ωB97X-D3(BJ) predicts that the product complex of the gas-phase protolysis MgCp2 + HCl → MgCpCl + CpH (total electron spin 0) has a r_Mg–C (bond cleaved in the reaction) of 2.62 angstrom, a Mayer bond index of the Mg-C bond that the reaction cleaves of 0.26, a r_H–Cl (bond cleaved in the reaction) of 2.83 angstrom, a Mayer bond index of the H-Cl bond that the reaction cleaves of 0.00, a Mg–Cl distance (bond formed in the reaction) of 2.22 angstrom and a Mayer bond order (MBO) of the Mg–Cl bond created during the reaction of 0.89.